r²SCAN+rVV10 gives Ir7Hg (Fm-3m) (remark: doubtful) a near-Fermi-level density of states (DOS, window half-width ≈ 0.2 eV) of 0.970 states/eV per atom. PBEsol+SOC gives TaAu3 (Fm-3m) a near-Fermi-level density of states (DOS, window half-width ≈ 0.2 eV) of 0.382 states/eV per atom and a ⟨v_F⟩ of 5.884 10⁵ m/s. WC gives Mg3LiAg2 (P4/mmm) a near-Fermi-level density of states (DOS, window half-width ≈ 0.2 eV) of 0.325 states/eV per atom. PBEsol+SOC gives Fe6GaSi (P-6m2) a near-Fermi-level density of states (DOS, window half-width ≈ 0.2 eV) of 0.834 states/eV per atom, a maximum local spin moment of 2.060 μ_B and a largest orbital moment magnitude on any atom of 0.052 μ_B. r²SCAN+rVV10 gives Ni4Ag5 (I4/mmm) (on the lattice of Ni4Cu5) a near-Fermi-level density of states (DOS, window half-width ≈ 0.2 eV) of 0.770 states/eV per atom. r²SCAN gives PdNi2B (Cmcm) a near-Fermi-level density of states (DOS, window half-width ≈ 0.2 eV) of 0.593 states/eV per atom. GGA-PBEsol predicts that NdRh2Cd (Pmma) has a near-Fermi-level density of states (DOS, window half-width ≈ 0.2 eV) of 0.944 states/eV per atom. GGA-PBEsol gives CaLaRu4Ge4 (P4/mmm) a near-Fermi-level density of states (DOS, window half-width ≈ 0.2 eV) of 0.515 states/eV per atom, a Voigt–Reuss–Hill shear modulus of 57.28 GPa, a modulus of elasticity (Hill average) of 148.7 GPa, an elastic tensor component C11 of 204.9 GPa, an elastic tensor component C12 of 92.36 GPa and an elastic tensor component C13 of 86.81 GPa. HSE gives RuPtAgAl (F-43m) (remark: doubtful: the average over energy may be far from the value at the Fermi level itself, and can even change the other way) a near-Fermi-level density of states (DOS, window half-width ≈ 0.2 eV) of 0.518 states/eV per atom. optB86b-vdW predicts that Hf3VC3N (R3m) has a near-Fermi-level density of states (DOS, window half-width ≈ 0.2 eV) of 0.217 states/eV per atom. rSCAN gives Ir3Ag4Cu (P2/m) a near-Fermi-level density of states (DOS, window half-width ≈ 0.2 eV) of 0.975 states/eV per atom. WC predicts that NiPt3Te4 (Fmmm) ((001) in-plane biaxial strain of +1%) has a near-Fermi-level density of states (DOS, window half-width ≈ 0.2 eV) of 0.290 states/eV per atom. r²SCAN predicts that Sc2ZrPd (P4/mmm) has a near-Fermi-level density of states (DOS, window half-width ≈ 0.2 eV) of 1.064 states/eV per atom and a ⟨v_F⟩ of 3.093 10⁵ m/s. HSE gives In3GeBi (P21/m) (remark: doubtful) a near-Fermi-level density of states (DOS, window half-width ≈ 0.2 eV) of 0.400 states/eV per atom. optB88-vdW gives Ti2V3Mo (R-3m) a near-Fermi-level density of states (DOS, window half-width ≈ 0.2 eV) of 1.690 states/eV per atom. vdW-DF-cx gives Fe2MnPd (Fm-3m) (P = 15 GPa) a near-Fermi-level density of states (DOS, window half-width ≈ 0.2 eV) of 1.859 states/eV per atom, a ⟨v_F⟩ of 1.669 10⁵ m/s, a spin polarization near the Fermi level of -14.62 % and a maximum local spin moment of 2.397 μ_B.